With DFT-r2SCAN, we obtain for carbon at an interstitial site (Cᵢ) in monoclinic tridymite (silicon(IV) oxide) [Cc, no. 9] a change of the cell's net moment with one C atom added of 0.00 μB.